Simulation summary

formula  space group  system  functional  remark  result
Ir(111), with a quarter layer of O in fcc hollows (2×2)  -  Ta atom (bonded to 5 Cl, and to O of the surface) of intact adsorbed TaCl5, coverage 0.98 per nm²  r2SCAN+rVV10  at best metastable, as a reacted form is lower; a bond of the surface opens  shortest Ta–Cl bond 2.27 Å; longest Ta–Cl bond length 2.66 Å; bond length between adsorbate Ta and surface O 1.82 Å; vertical position with respect to the top non-H surface atom prior to adsorption 2.4 Å
HfO2(-111) (monoclinic, hydroxylated, 2.3 terminal OH nm⁻² + 2.3 bridging OH nm⁻²)  -  surface Hf atom (bonded to 6 O, and to N of the adsorbate; 1.7 Å below the adsorbate-free surface's top heavy atom; one of 2 alike) beside the adsorbed product of the step O-Hf(NEtMe)3* → O-Hf(NEtMe)(NMeCHMe)* + HNEtMe (earlier: Hf(NEtMe)4 binds at O-H and loses NEtMe as HNEtMe), coverage = 0.76/nm2  r2SCAN ΔSCF on r2SCAN+rVV10 geometries  its lab check passed, but had no case like this; its calibration, in a metal, may not carry over; the product may have lower forms; less sure, as electrons probably drifted into a level that the hole pulls down; less sure for a transition metal in a compound  Hf 4f7/2 core-electron binding energy (CEBE) from the adsorbate-free substrate's vacuum level on a scale anchored to one measured line 21.17 eV
pair of neutral Rb and Sr atoms in vacuum  -  head-on impact, CM-frame energies, lowest electronic state obtained  scalar-relativistic PBE0  not checked against measurements  apsis of the collision at 1 eV 3.053 Å; apsis of the collision at 3 eV 2.437 Å; apsis of the collision at 10 eV 1.938 Å; apsis of the collision at 30 eV 1.565 Å; apsis of the collision at 100 eV 1.200 Å; apsis of the collision at 300 eV 0.898 Å
gaseous MoCl2(OH)  -  name: dichloro(hydroxo)molybdenum  ωB97M-V//ωB97X-D3(BJ)  -  Mo 4d character of the excess-electron orbital in the relaxed anion 67 %; Cl 3p character of the excess-electron orbital in the relaxed anion 15 %; Mo 5s character of the excess-electron orbital in the relaxed anion 9 %; RMS radius of the excess-electron orbital in the relaxed anion 1.6 Å
H interstitial in amorphous In-Ga-O (In:Ga = 1:5)  -  sample #6, 180 atoms  HSE06 + transition-state theory with r2SCAN prefactors  a learned potential made the glass; the activation energy is too high, to judge by measurements  log10 defect diffusivity (cm²/s), 100 °C, E_F at conduction band minimum, trapping at q = -1 -22.1; log10 defect diffusivity (cm²/s), 200 °C, E_F at conduction band minimum, trapping at q = -1 -17.8; log10 defect diffusivity (cm²/s), 300 °C, E_F at conduction band minimum, trapping at q = -1 -14.9; log10 defect diffusivity (cm²/s), 400 °C, E_F at conduction band minimum, trapping at q = -1 -12.9
Si0.5Ge0.5(100)-p(2×2) (clean, asymmetric-dimer model)  -  surface Si atom (bonded to 2 Si and Ge, and to N of the adsorbate; 0.6 Å below the adsorbate-free surface's top heavy atom) beside reacted SiMe2(NMe2)2 (split into C4H12NSi (on Ge and Si) and C2H6N (on Si)), coverage = 0.82/nm2  r2SCAN ΔSCF on r2SCAN+rVV10 geometries  its lab check passed, but had no case like this; one random arrangement of the alloy; other products may be lower  Si 2p3/2 core-electron binding energy (CEBE) from the adsorbate-free substrate's vacuum level on a scale anchored to one measured line 104.74 eV; Si 2p3/2 core-level shift with respect to the substrate line 0.53 eV; ΔBE_initial(Si 2p3/2) vs. substrate peak 0.37 eV; ΔBE_final(Si 2p3/2) vs. substrate peak 0.16 eV
amorphous InGaZnO4 with an areal OH density of 6.9 groups/nm²  -  reaction O-ZnEt* + H2O → O-Zn(OH)* + C2H6 (co-reactant's ligand exchange; following O-H* + ZnEt2 → O-ZnEt* + C2H6; the grafted Zn is bonded to two O of the surface), lateral cell area of 1.16 nm²  transition-state theory on r2SCAN+rVV10  this method missed its lab check on barriers; one patch of a glass that a learned potential made; the barrier may be largely the molecule's release from another site  log10 of the rate constant in s⁻¹ from the adsorbed state at 400 °C 3.4
m-ZrO2(001), clean surface  -  etch step *Zr + *OH + HF(g) → *Zr-F + H2O(g) (HF turning OH into H2O; once the site has reacted with 1 HF), A = 1.07 nm² per surface cell  r2SCAN+rVV10  the surface is metastable, as it has a lower form  ZPE correction to the activation energy from the adsorbed state -0.07 eV; difference in zero-point vibrational energy between the transition state and the separated reactants 0.01 eV; zero-point vibrational energy correction to the adsorption energy before reaction 0.08 eV; zero-point energy correction to the reaction energy, from separated reactants to separated products 0.01 eV
3C-SiC  F-43m  Ru on C's site, neutral  HSE06 (partly with r2SCAN force constants) + T-matrix and Boltzmann transport  the same calculation in r2SCAN missed its lab check; may not be converged in the phonon mesh; rough, as it's largely extrapolated to long waves; from a small supercell, whose images affect the defect strongly  lattice thermal conductivity at 300 K for a defect concentration of 1 × 10²¹ cm⁻³ 60.0 W m-1 K-1
reaction SiH2(NiPr2)(g) + e⁻ → SiH(NiPr2)(g) + H⁻(g)  -  -  ωB97M-V//ωB97X-D3(BJ)  not checked against measurements  reaction threshold energy from thermochemistry at 0 K 1.27 eV
cassiterite (stannic oxide)  -  Ar interstitial defect, Δμ_i = 0 for all elements, relative to the elemental phases  r2SCAN with HSE06 band edges  a lower state may be missing; not checked against measurements  formation energy with the Fermi level at midgap 7.59 eV; equilibrium charge state for a mid-gap Fermi level 0.00 e
gas-phase ion-pair formation e⁻ + Ti(vinyl)(OMe)3 → Ti(OMe)3⁺ + C2H3⁻ + e⁻  -  -  B2GP-PLYP-D3(BJ)//ωB97X-D3(BJ)  not checked against measurements  reaction threshold energy from thermochemistry at 0 K 8.71 eV
gaseous ZrCl4(AsH3)  -  name: (arsine)tetrachlorozirconium  ωB97M-V//ωB97X-D3(BJ)  -  Zr 4d character of the excess-electron orbital in the relaxed anion 70 %; Cl 3p character of the excess-electron orbital in the relaxed anion 16 %; proportion of the added electron's orbital lying outside the occupied shells of the free atoms at the optimized anion geometry 10 %; RMS radius of the excess-electron orbital in the relaxed anion 1.7 Å
N2* on Si-terminated PtSi(011) (setting with b < a < c)  -  -  r2SCAN+rVV10//rev-vdW-DF2  the same calculation in rev-vdW-DF2 missed its lab check  surface binding energy of the adsorbate, E_b (negative if bound) -0.12 eV; formation energy referenced to gas-phase NH3 and H2 1.87 eV
clean Si(100)-p(2×2) buckled-dimer surface after addition of 3.4 Cl atoms per nm²  -  recoil ejection of Cl from the surface, 1.18 nm² slab at 0 K, outermost Cl with 1 bond to substrate Si, launched at 5.085 eV along the outward normal, single run  r2SCAN molecular dynamics  -  instantaneous E_k of Cl in the surface-normal direction at 10.14 fs 4.11 eV; instantaneous E_k of Cl in the surface-normal direction at 22.5 fs 2.75 eV; instantaneous E_k of Cl in the surface-normal direction at 37.86 fs 1.66 eV; instantaneous E_k of Cl in the surface-normal direction at 57.89 fs 0.93 eV; instantaneous E_k of Cl in the surface-normal direction at 81.65 fs 0.61 eV
O vacancy near the interface of HfO2/SiO2 on Si(001)  -  within the amorphous HfO2 layer, at a distance of 1.6 Å from its first boundary with SiO2 (interface 2), site with 3 nearest-neighbor Hf  r2SCAN  one site in one model; one charge is only metastable; the glass itself may hold the carrier; the defect moves or rebonds away from this site; the same calculation in HSE06 missed its lab check  thermodynamic transition level ε(+1/0) relative to the Si valence band maximum 1.07 eV; thermodynamic transition level ε(0/-1) relative to the Si valence band maximum 1.66 eV
slab model of the orthorhombic Pca21 Hf0.5Zr0.5O2 (101) surface (free-standing, 8 cation layers)  -  polar c axis, layer-by-layer Hf/Zr ordering, OH⁻ and H⁺ adsorbed on the positive and negative faces respectively, each at 1 per 37 Å²  HSE06 on r2SCAN+rVV10 geometries  not checked against measurements; sensitive to the arrangement of H; the k-mesh can miss a band edge  electron affinity from the bulk CBM at the positive polar surface 1.36 eV; electron affinity (EA) based on the bulk conduction band edge, on the face with negative polarisation charge 1.14 eV
amorphous SiO2 with 4.1 OH per nm²  -  reaction O-H* + Mo(cht)(CO)3 → O-Mo(CO)3(cht·H)* (Mo(cht)(CO)3 = tricarbonyl(cycloheptatriene)molybdenum) at a full inhibitor layer of trimethoxy(propyl)silane (bound by Si(nPr)(OMe)3 + H* → SiC5H13O2* + CH4O; 2.8 per nm²), 1.45 nm² cell, gas at 10 Pa  transition-state theory on ωB97M-V//r2SCAN+rVV10  not checked against measurements; from a constrained structure, not a true saddle; one patch of a glass that a learned potential made; the slab has a lower form; with estimated vibrations  common logarithm of the forward reaction rate coefficient (per second, from the adsorbed state) at 250 °C -14.6
gas-phase reaction HfCp2Cl2 + SiH3OSiOSiH3 → Hf(SiCl(OSiH3)2)Cp2Cl  -  second reactant: a molecular model of a twofold Si, which is a silylene; surface modeled: silica  r2SCAN-D4//ωB97X-D3(BJ)  not checked against measurements  ΔH‡(298 K) relative to separated reactants on the singlet surface -26.1 kJ/mol
gas-phase dissociative electron attachment e⁻ + PMe2(NHMe) → PMe2⁻ + NHMe  -  -  r2SCAN-D4//ωB97X-D3(BJ)  not checked against measurements  reaction threshold energy from thermochemistry at 0 K 2.43 eV
one Rh atom on free-standing monolayer h-BN with a single B vacancy whose 3 rim atoms are replaced by O  -  -  RPBE on r2SCAN+rVV10 geometries  not checked against measurements  activation energy for penetration of the sheet from its lowest-energy site 1.37 eV
tetragonal P4mm BaTiO3(001) ferroelectric capacitor with Al(001) electrodes under short-circuit boundary conditions  -  17 cation planes thick, ending in TiO2, fcc Al strained to fit the film, abrupt single-domain model, planes counted from the interface that the polarization points away from  r2SCAN+rVV10  not checked against measurements  layer-averaged cation Bader charge (cation layer 7) 2.28 e; layer-averaged cation Bader charge (cation layer 8) 1.56 e; layer-averaged cation Bader charge (cation layer 9) 2.28 e; layer-averaged cation Bader charge (cation layer 10) 1.56 e; layer-averaged cation Bader charge (cation layer 11) 2.28 e; layer-averaged cation Bader charge (cation layer 12) 1.56 e
pair of neutral Te and Re atoms in vacuum  -  lowest state found, classical two-body scattering using the repulsive portion of V(R), COM collision energy  scalar-relativistic PBE0  not checked against measurements  transport cross-section σ_tr at E = 100 eV 5.75 Å²; transport cross-section σ_tr at E = 300 eV 3.74 Å²; transport cross-section σ_tr at E = 1000 eV 2.14 Å²; transport cross-section σ_tr at E = 3000 eV 1.20 Å²
gas-phase dissociative electron attachment e⁻ + Si(iBu)Cl2 → SiCl2 + iBu⁻  -  -  PBE0-D3(BJ)//ωB97X-D3(BJ)  not checked against measurements  reaction threshold energy from thermochemistry at 0 K 2.14 eV